* monoclinic SnGe5SSe5 (Pm, monoclinic), S(Ge) (q = 0) defect (site 3 of 5), 24-atom cell, from the pure elements: DFT-PBEsol (remark: doubtful: it relaxed to a cell whose proportions differ from the given one's by over 8%) E_f 1.5 eV
* monoclinic K2SCl6(001) surface (C2/m, monoclinic), 11.1 Å film: DFT-HSE06 CBM depth below vacuum 3.7 eV
* rhombohedral BaCu2In (R-3m, rhombohedral): DFT-PBEsol (remark: without LO-TO splitting) highest optical phonon frequency at Γ 201 cm⁻¹
* rhombohedral Ga8NAs7 (R3, rhombohedral): PBEsol+D3 computed occupied-unoccupied gap 0.000 eV
* tetragonal Rb2FeF5 (P4/mmm, tetragonal): LDA+U (remark: not the ground state) max. atomic spin moment ms 4.216 μB [experimental value: Rb2FeF5 (Pnma): ordered moment 3.4 μB (for Fe, extrapolated to low temperature, non-collinear, neutron diffraction)]
* tetragonal MgSc3Ru2(110) surface (P4/mmm, tetragonal), 4.5 Å film: optPBE-vdW (remark: doubtful) average DOS within approximately ±0.2 eV of the Fermi level 0.733 states/eV per atom
* Cu2ZnSiSe2Te2 (C2), Ge substituting for Si, 1 in 4: DFT-HSE06 computed width of the largest electronic gap close to EF 1.062 eV, computed occupied-unoccupied gap 1.062 eV
* monoclinic Au8Cu4Bi (C2/m, monoclinic), V(Au) (q = 0) defect (site 2 of 4), 26-atom cell: DFT-HSE06 average DOS within approximately ±0.4 eV of the Fermi level 0.286 states/eV per atom
* Sc3FeIn3Ge2 (P31m): vdW-DF2 average DOS within approximately ±0.4 eV of the Fermi level 0.531 states/eV per atom
* tetragonal W3Mo3RhPt (P-4m2, tetragonal), Rh(Pt) (q = 0) defect, 32-atom cell, from the pure elements: DFT-r2SCAN E_f 0.7 eV
* MgZnSn2As4 (I-4), Ga substituting for Mg, 1 in 5: DFT-HSE06 computed width of the largest electronic gap close to EF 0.750 eV, computed occupied-unoccupied gap 0.000 eV
* monoclinic Ru3Co3Ni2Al4 (P2/m, monoclinic): PBEsol+DMFT maximum dynamically screened moment of a d shell in the paramagnetic state 0.417 μB, highest instantaneous on-site magnetic moment of the d electrons 1.464 μB
* tetragonal CaMg6ZnO8 (P4/mmm, tetragonal): DFT-PBEsol computed width of the largest electronic gap close to EF 2.684 eV, computed occupied-unoccupied gap 2.684 eV
* SrAl2Te4 (P4/nbm): DFT-PBEsol bulk elastic modulus 28 GPa
* tetragonal La4Cu2O (I4/mmm, tetragonal): DFT-PBEsol wavenumber of the lowest-lying optical phonon at the Brillouin zone centre (negative if imaginary) 46.69 cm⁻¹
* tetragonal CrNiN2 (I-42d, tetragonal), V(Cr) (q = 0) defect, 32-atom cell, from the pure elements: AM05 (remark: doubtful: it includes the strain energy of another functional's geometry) E_f 3.4 eV
* H3OBr (R3m), sheet, 1 layer: HSE06+D3 computed minimum direct band gap 6.750 eV
* tetragonal TiRhCu (I4mm, tetragonal): DFT-HSE06 (remark: doubtful: it includes the strain energy of another functional's geometry) enthalpy of formation -0.6 eV atom⁻¹
* orthorhombic Mg3ZrAu2(110) surface (Pmc21, orthorhombic), 12.1 Å film: mBEEF (remark: doubtful: it includes the strain energy of another functional's geometry) E_surf 1.3 J/m^2
* Hf3Zr13W2P18 (P1), middle pair: DFT-r2SCAN average DOS within approximately ±0.4 eV of the Fermi level 0.450 states/eV per atom
* hexagonal Mg3Ir2CuIn3 (P-62m, hexagonal), Li(Mg) defect, 1 in 9: r2SCAN+SOC energy of substitution 0.2 eV
* Ti5VC3N3 (Pm), P substituting for N (next to 5 Ti and 1 V), 1 in 6: DFT-r2SCAN energy of substitution 3.5 eV
* orthorhombic Ca3Mn2O7 (Cmc21, orthorhombic), Al(Mn) defect, 12.5% Al: DFT-r2SCAN (remark: not the ground state) a-axis lattice constant 19.29 angstrom, b-axis lattice constant 5.240 angstrom, c-axis length 5.238 angstrom, ⟨d⟩ from the doped site to its 6 NNs 1.892 angstrom, volume change per atom -0.346 %
* orthorhombic Ba2Mg3In4Al (C222, orthorhombic): DFT (LDA) average DOS within approximately ±0.4 eV of the Fermi level 0.467 states/eV per atom
* hexagonal Y3NiSn5(10-10) surface (P-62m, hexagonal), 13.3 Å film: r2SCAN+rVV10 computed VBM–CBM gap 0.0 eV
* orthorhombic Ti4Fe2As3(010) surface (Amm2, orthorhombic), 11.1 Å film: r2SCAN+rVV10 (remark: doubtful) average DOS within approximately ±0.2 eV of the Fermi level 0.511 states/eV per atom, electron spin polarization in an energy window around EF -28.10 %, max. atomic spin moment ms 3.029 μB
* trigonal Y3Sb2S(10-10) surface (P-3m1, trigonal), 14.4 Å film: PET-OMat-S (machine-learned potential) E_surf 1.1 J/m^2
* rhombohedral HfTiSnS6 (R3, rhombohedral): MS1 hole effective mass (harmonic mean over directions) 0.791 m_0
* Li2HgBr4 (I-42m), neutral Hg-on-Li antisite, 35-atom cell: r2SCAN+D4 net spin magnetisation per cell 1 μB, max. atomic spin moment ms 0.354 μB
* trigonal Sr2MgH6 (P-3m1, trigonal): DFT-HSE06 atomic volume 12 Å^3/atom
* monoclinic Cr5S8 (C2/m, monoclinic): PBEsol+DMFT (remark: not the ground state) maximum dynamically screened moment of a d shell in the paramagnetic state 2.760 μB, highest instantaneous on-site magnetic moment of the d electrons 3.087 μB
* hexagonal Ag2V3S6Se(10-10) surface (P-62m, hexagonal), 14.1 Å film: MS-PBEl computed VBM–CBM gap 0.0 eV